First-principles data

| Compound | Space group | Theory | Bulk elastic modulus [GPa] | measured |
|---|---|---|---|---|
| Sc3SbBi2 | P-3m1, trigonal | LDA | 72 | - |
| BiInLu2O6 | R3, rhombohedral | MACE-MPA-0+D3(BJ) (machine-learned potential) | 148 | - |
| VPtSSe3 | Pm | rVV10 | 45 | - |
| Ru6ZrSi4 | P-6m2, hexagonal | PBEsol | 248 | - |
| AgCu2Ti | P4mm, tetragonal | PBEsol | 140 | - |
| ZrSr6O8 | Fm-3m, cubic | PET-OMAD-S (machine-learned potential) | 91 | - |
| AuSnBi | P3m1 | HSE06 | 39 | - |
| Li2NaAs | R3m, rhombohedral | PET-OMat-S (machine-learned potential) | 22 | - |
| Sn3InAu4 | Pmm2, orthorhombic | PET-MAD-S 1.6 (machine-learned potential) | 78 | - |
| rock salt LaP | Fm-3m, cubic | PET-OMAD-S (machine-learned potential) | 68 | bulk modulus = 67 GPa |
| GaBiO2S | P4mm, tetragonal | MACE-MPA-0 (machine-learned potential) | 100 | - |
| SrCaO2 | R-3m | PET-OMat-S (machine-learned potential) | 92 | - |
| Al2LiAgSe4 | I-4, tetragonal | PBEsol | 49 | - |
| CaRbCsBr4 | I4mm, tetragonal | PET-MAD-S 1.6 (machine-learned potential) | 15 | - |
| Co4RhHf | F-43m, cubic | MACE-MPA-0 (machine-learned potential) | 195 | - |
| Bi2Sb4O8S | P-1, triclinic | PBEsol | 24 | - |
| Ni2CuAgO4 | P-6m2, hexagonal | PBEsol | 173 | - |
| Ca4NPTe | Cmcm | PBEsol | 56 | - |
| Zr2HfS6 | C2/m, monoclinic | HSE06+D3(BJ) | 46 | - |
| Co3PtSi4 | R3, rhombohedral | PET-OMAD-S (machine-learned potential) | 223 | - |
| Mo3TaCN | Imm2, orthorhombic | PET-OMAD-S (machine-learned potential) | 263 | - |
| Ag4Ru | R-3m, rhombohedral | MACE-MPA-0 (machine-learned potential) | 108 | - |
| Ba2Sr2As2O | I4/mmm | SevenNet-0 (machine-learned potential) | 41 | - |
| AuAgK2Te2 | P-6m2, hexagonal | PBEsol | 30 | - |